Calculated properties

Task: estimate the PW91 result for a 2D sheet of Sn3GeS8.
Answer: orientationally averaged effective hole mass (harmonic average) 0.425 m₀

Task: estimate the mBJ result for Ga3InAlN5 [Cm] (remark: doubtful).
Answer: orientationally averaged effective hole mass (harmonic average) 0.738 m₀